Calculated properties

Formula	Symmetry	Case	Method	Remark	Result
MgO	-	N substitutional on O adjacent to a N substitutional on O (N_O–N_O), charge +1, spin 1/2, about D2h symmetry, nucleus: Mg with 4 O at 1.95 to 2.20 Å and 2 N at 1.97 Å, 1.97 Å from the atom with the most spin, mean of 2 alike	PBEsol on HSE06 geometries	this charge is never the stable one	²⁵Mg nuclear quadrupole coupling constant 15.5 MHz; spin density integrated over the atom's Voronoi cell -0.001 electrons
Mg substituting for Al at the Σ3 (111)[1-10] symmetric tilt grain boundary in CsCl-type RhAl	-	one solute atom per 0.61 nm²	RPBE	not checked against measurements; the fracture surfaces are metastable	Rice-Wang change in work of separation per solute atom, solute at its most stable site on either fracture surface (negative if embrittling) -0.48 eV
silicon–hydrogen bond scission in SiH3-H on reaction with NH2O⁻ under aqueous conditions	-	3 further explicit waters, etchant at 1 mol/L, associative path	ωB97M-V/C-PCM//B3LYP-D4	this method missed its lab check	effective activation Gibbs energy at 25 °C (maximum rise above the lowest preceding minimum, reactants included) 62.4 kJ mol⁻¹; per-bond log10 TST rate (rate in s⁻¹) for 1 M etchant at T = 25 °C 1.9
bare Ir(111)	-	Hf atom (bonded to 4 N, and to 2 Ir of the surface) of intact adsorbed Hf(NEtMe)4, coverage 0.63 per nm²	r2SCAN ΔSCF on r2SCAN+rVV10 geometries	its lab check passed, but had no case like this; its calibration, in a metal, may not carry over; less sure for a transition metal in a compound	Hf 4f7/2 BE (vs. EF, one-point calibration to experiment) 15.21 eV
hydroxylated α-Al2O3(0001), with 15.3 bridging OH per nm²	-	Al atom (bonded to 3 Cl, and to 3 O of the surface) of intact adsorbed Al2Cl6, coverage 0.73 per nm²	r2SCAN on r2SCAN+rVV10 geometries	partly dissociated, with a bond stretched by over 18%	ground-state Bader charge of Al 2.47 e; atoms-in-molecules (AIM) charge on Al with the core vacancy present and its charge counted 2.69 e; gain in QTAIM electron population of the adsorbate due to the core hole (exaggerates the charge transfer) 0.28
clean TiC(100) surface	-	ordered monolayer of the thiol C10H5F17S (R-SH → RS* + ½ H2, R = 1H,1H,2H,2H-perfluorodecyl)	optB88-vdW on rev-vdW-DF2 geometries	not checked against measurements; a small difference, which magnifies errors	grafting energy per additional molecule between grafting densities of 2.68 and 3.06 nm⁻² (negative = favourable) -0.8 eV; grafting energy per additional molecule between grafting densities of 3.06 and 3.57 nm⁻² (negative = favourable) -1.8 eV
4H-SiC	-	Mg substitutional on Si adjacent to Si on the C site (Mg_Si–Si_C), 4H polytype, charge +1, spin 1/2, on the hexagonal site of Si and the quasi-cubic site of C, about Cs symmetry, nucleus: Si with 3 C at 1.87 to 1.90 Å and 1 Si at 2.30 Å, 2.3 Å from the atom with the most spin	HSE06	this charge is never the stable one; the isotropic part lacks core polarization	smallest-magnitude principal value of the ²⁹Si hyperfine tensor 9.50 MHz; intermediate-magnitude principal value of the ²⁹Si hyperfine tensor 9.66 MHz; ²⁹Si HF tensor principal value Aii (largest in magnitude) 10.9 MHz
initially bare TiN(100), with N replaced by 3 F at 1.4 per nm²	-	recoil ejection of F from the surface, kick along the outward normal to the F atom, which has 5 F-Ti bonds to the surface and lies 2.01 Å below the highest atom, 0.71 nm² cell at 0 K	RPBE on r2SCAN geometries	not checked against measurements	unrelaxed binding energy of F (cost of removal as a neutral atom, all atoms fixed) 5.10 eV
fluorinated hexagonal La2O3(0001) with F in a reconstructed form, loaded with 6.7 HF molecules per nm²	-	1.20 nm² cell	r2SCAN+rVV10	a rebuilt layer, which a real surface needn't reach	ΔE_vac vs. the unmodified surface (referenced to the potential deep in the slab) -0.07 eV
α-quartz SiO2	-	C substitutional on O adjacent to a S substitutional on O (C_O–S_O), in its lowest form at each charge	DD-r2SCAN	not checked against measurements	algebraically smallest eigenvalue of Pij, the elastic dipole tensor, in the 0 charge state (positive if the crystal expands) -3.3 eV; intermediate principal elastic dipole component, charge 0 (sign convention: positive = expansive) 5.8 eV; largest principal value of the elastic dipole tensor in charge state 0 (positive for lattice expansion) 7.2 eV
Mn substituting for Ni at the coincidence interface of NiAl(110) with Si-terminated 3C-SiC(111)	-	one solute atom per 1.16 nm², matched at 10:14 surface cells, rotated by 10.9°, SiC strained by 1.4% and -0.6%	r²SCAN	not checked against measurements; an idealized interface, with no sites tried inside the SiC; may not be fully relaxed; includes a transfer of charge that parted faces wouldn't have	surface segregation energy from a substitutional site in bulk NiAl to the SiC fracture surface (negative if favorable) -0.28 eV
a-InGaZnO4 with 6.9 surface OH sites per nm²	-	band of the symmetric C-H stretch of CH2 bonded to C and N (2 modes per cell) at the reacting site before the step O-SiH2(NEt2)* + H2O → O-SiH2(OH)* + HNEt2 (earlier: SiH2(NEt2)2 binds at O-H and loses NEt2 as HNEt2), 1.2 nm² cell	PBEsol	one small patch, and a learned potential made the glass	mean length of the bonds involved in the stretch 1.108 angstrom
monoclinic HfO2	P21/c, #14	Al substitutional on Hf adjacent to a La substitutional on Hf (Al_Hf–La_Hf), charge -1, spin 1/2, about C1 symmetry	r2SCAN on HSE06 geometries	this charge is never the stable one	total spin-up minus spin-down population of the Al atoms 0.00 electrons; total spin-up minus spin-down population of the Hf atoms -0.02 electrons; total spin-up minus spin-down population of the La atoms 0.01 electrons; total spin-up minus spin-down population of the O atoms 1.01 electrons
unbroken Si–Si bond near the interface of SiO2 with relaxed Si0.25Ge0.75(001)	-	0.7 Å into the Si0.25Ge0.75 from interface 2, total charge 0, reaction: Si-Si + NH3 → Si-NH2 + H-Si	HISS	one path at one site in one model; an end point may not be fully relaxed; more than one step, with one saddle converged; not checked against measurements	apparent reaction barrier measured from the isolated neutral site and gaseous NH3 2.78 eV
Ta substituting for Si at the (211) twin boundary in C11b MoSi2	-	one solute atom per 0.85 nm²	r²SCAN	not checked against measurements	energy of the solute at its most stable segregation site minus that on a substitutional site in bulk MoSi2 -2.73 eV
oxygen interstitial close to the amorphous Al2O3/amorphous SiO2 interface	-	0.9 Å into the amorphous Al2O3 from interface 2, bonded to 4 Al at charge +2, bonded to 4 Al at charge -2	TASK	one site in one model; the defect moves or rebonds away from this site; not converged with the cell's size; a charge may be bound only by the small cell; the same calculation in HSE06 missed its lab check	effective correlation energy U for defect charge q = 0 1.20 eV
InN in the P63mc structure containing 4.5×10²⁰ carbon impurities per cubic centimeter on 1.39% of the indium lattice positions	-	periodic array of neutral dopants, at the undoped r2SCAN lattice, site symmetry m, no spin-orbit coupling	TASK on r2SCAN geometries	the same calculation in HSE06 missed its lab check	calculated shift in band-gap energy when the undoped host is given as many electrons, balanced by a uniform positive background charge -0.024 eV; absorption-edge blueshift for the pristine host with as many added electrons and a uniform compensating background 1.263 eV; m*e,opt of the undoped host at matched carrier density with jellium compensation 0.307 m₀; unscreened ωp of the jellium-compensated pristine host at equal electron concentration 1.41 eV
ordered Mg0.125Zn0.875Se	F-43m, #216	Ga substitutional on Zn (Ga_Zn), an ordered alloy, on the 24g site with 4 Se neighbours at a mean 2.46 Å, with the pure elements as reservoirs	HSE06	not checked against measurements	formation energy ΔEf with the Fermi level at the center of the bandgap 0.35 eV; energetically most favorable charge state, Fermi level halfway between VBM and CBM 1 e; defect formation energy of the +1 charge state for EF at the valence band edge -0.90 eV
LaAlO3 (amorphous)	-	reaction Al-O + HCl → Al-Cl + H-O of one molecule with one Al-O bond, at one 1.74 Å bond picked for a low transition state and for a low product, with the attacked Al bonded to 4 O, and the leaving O to 2 Al and 1 La at angles of 121° and 143° to the bond, in the product	r2SCAN+rVV10	a learned potential made the glass; other bonds change too; the molecule splits at another bond first; the attacked bond doesn't fully break	leaving-group distance d(Al–O_lg) at the attacked Al 1.80 angstrom; Al–Cl distance (attacked atom to the molecule's Cl) 2.78 angstrom; d(Cl_molecule–H_transferred) 2.87 angstrom; distance between the leaving-group oxygen and the transferring hydrogen 1.07 angstrom
monoclinic ZrO2	P21/c	Ti on Zr's site next to Y on Zr's site, charge 0, spin 1/2, about C1 symmetry, nucleus: Ti with 6 O at 1.85 to 2.14 Å, part of the defect, 2.85 Å from the atom with the most spin	DD-PBE0 on HSE06 geometries	transition-metal guests' couplings missed their lab check; a lower, rearranged state exists	A_iso(⁴⁷Ti) 0.96 MHz; ⁴⁷Ti anisotropic hyperfine coupling b (A∥ = a + 2b) 0.07 MHz
GaP	-	Cd substitutional on Ga adjacent to a missing P atom (Cd_Ga–V_P), charge +1, spin 1/2, about Cs symmetry, nucleus: P with 4 Ga at 2.36 to 2.37 Å, 5.8 Å from the atom with the most spin, mean of 2 alike	HSE06	this charge is never the stable one	spin density integrated over the atom's Voronoi cell 0.005 electrons; local s-channel spin population (PAW-sphere projection) 0.001 electrons; integrated p spin density inside the atomic PAW sphere 0.002 electrons
H-Ge(110) surface with each top Ge atom singly terminated	-	etch step (*Ge)(*GeH)2Ge(OH) + H2O(g) + NH3(g) → (*Ge)(*GeH)Ge(OH)2 + *GeH2 + NH3(g) (H2O breaking the Ge-Ge chain bond, with NH3 as the proton's relay), 1.36 nm² cell	r2SCAN+rVV10	its k-points omit Γ, so the gap may be too wide	E_LUMO of the reacted slab (E_vac = 0, any gas product removed) -3.06 eV
HCN adsorbed on Al/Ru-terminated RuAl(110)	-	-	detailed balance with unit sticking on optB88-vdW//rev-vdW-DF2	the same calculation in rev-vdW-DF2 missed its lab check on binding energies	log10 k_des(200 °C) in s⁻¹ -5.3; log10 k_des(300 °C) in s⁻¹ -1.4; log10 k_des(400 °C) in s⁻¹ 1.3
orthorhombic Hf0.5Zr0.5O2 between W(001) electrodes	-	O atom (bonded to 1 Hf at 2.06 Å, 2 Zr at 2.20 to 2.21 Å and 1 La at 2.59 Å; bonded to the added La; 3.7 Å into the orthorhombic Hf0.5Zr0.5O2 from the electrode's outer plane that the polarization points towards) at La on Hf's site (2.4 Å into the orthorhombic Hf0.5Zr0.5O2 from the electrode's outer plane that the polarization points towards) in a stack	PBEsol ΔSCF on r2SCAN geometries	atoms' shifts narrowly missed their lab check; one small model of the interface; the shift's zero is unsure by a few tenths of an eV	O 1s core-level binding energy shift, referenced to the mean line 3 to 5.5 Å from the metal in orthorhombic Hf0.5Zr0.5O2 without the defect -0.10 eV; initial-state part of the O 1s shift (relative to the mean line 3 to 5.5 Å from the metal in the orthorhombic Hf0.5Zr0.5O2 without the defect) 0.02 eV; final-state (screening) part of the O 1s shift (relative to the mean line 3 to 5.5 Å from the metal in the orthorhombic Hf0.5Zr0.5O2 without the defect) -0.12 eV
the reaction NiO(tmeda)* → NiO* + tmeda* on Ni(111)	-	tmeda: tetramethylethylenediamine	harmonic transition-state theory on r2SCAN+rVV10//rev-vdW-DF2	the same calculation in rev-vdW-DF2 missed its lab check on barriers; the saddle has no imaginary mode on a rigid slab; DFT didn't follow the whole path	log10 of the rate constant of the forward reaction in s⁻¹ at 200 °C -2.5; log10 of the rate constant of the forward reaction in s⁻¹ at 300 °C 0.3; log10 of the rate constant of the forward reaction in s⁻¹ at 400 °C 2.3; log10 of the reverse rate constant in s⁻¹ at 300 °C, per site at unit coverages 9.2
amorphous In-Ga-Zn-O (In:Ga:Zn = 3:1:2)	-	O atom (bonded to 3 In and 1 Zn; 3.22 Å from the defect) at an O vacancy with one H 2.1 Å away (charge -1; as H on metal; the missing O was bonded to 3 In; the metals nearest to the vacant site are In at 1.8 Å, In at 2.1 Å, In at 2.5 Å, In at 3.7 Å and In at 3.7 Å)	r²SCAN	not checked against measurements; a learned potential made the glass; the structure isn't a minimum in HSE06; it may ionize in a larger cell; metals trap two of the electrons, and in HSE06 such forms are almost never as stable as charge +1; without the cell's charged background, about 0.2 eV higher per unit of positive charge; with the core hole its sign may differ	initial-state contribution to the O 1s binding energy shift from the average over O atoms in the defect-free film -0.02 eV; initial-state chemical shift of the O 1s XPS binding energy from the same atom's defect-free value 0.07 eV
CCHCHCHCHCC* on Al/Cu-terminated θ-CuAl2(101)	-	-	rev-vdW-DF2	-	Bader charge on the adsorbate (net) -3.89 e; ΔΦ (after minus before adsorption) at one adsorbate per 1.41 nm² -0.21 eV; harmonic ν_max of the adsorbate 3054 1/cm
a regular Al-O bond near the interface of Al2O3 on In-terminated InAs(001)	-	2.4 Å into the amorphous Al2O3 from interface 1, the upper cation-terminated (001) face of InAs against Al2O3, total charge 0, reaction: among the atoms of Al-O + H2, a step that breaks O-Al, O-Al, Al-O, Al-O, Al-O, Al-O and H-H and forms In-H, Al-O, Al-O, O-Al and O-H	HISS	one path at one site in one model; a more direct path may be much lower; an end point may not be fully relaxed; HSE06 and r2SCAN have different tops; not checked against measurements	barrier for the forward reaction 0.60 eV; backward barrier 0.46 eV
ligand-exchange pathway from Pt(CH2CHCH2)2 + Ga(CH3)3 to Pt(CH2CHCH2)(CH3) + Ga(CH2CHCH2)(CH3)2 in the gas phase	-	-	transition-state theory with Eckart tunneling on ωB97M-V//ωB97X-D3(BJ)	not checked against measurements; a lower saddle may exist	log10(k∞/k_coll) at 100 °C -15.4; log10(k∞/k_coll) at 200 °C -11.9; log10(k∞/k_coll) at 300 °C -10.4; log10(k∞/k_coll) at 400 °C -9.7
bixbyite In2O3	Ia-3	F on O's site next to Si on In's site, charge +2, C1 symmetry, local vibrational mode: the 5th highest of 5, in a phonon gap	r²SCAN	may lie within the host's longitudinal optical band	fractional contribution to the mode's kinetic energy from the smaller contributor of 2 oxygen atoms 1.70 Å from the defect's silicon 0.03; angle between ⟨100⟩ and the displacement of the defect F atom 13 degrees
Hf(NH)Cl2* → HfCl2* + NH* on Hf/N-terminated HfN(100)	-	-	rev-vdW-DF2	this method puts whole depositions too far uphill	reaction energy E_rxn, non-interacting separate adsorbates 1.42 eV
GaAl7N8	Cm	B on Al's site, an ordered alloy, on the 4b site with 4 N neighbours at a mean 1.89 Å	DD-RSH-CAM	-	shortest B–N bond length, q = +1 1.52 angstrom; Δr(B) from the lattice site, q = +1 0.53 angstrom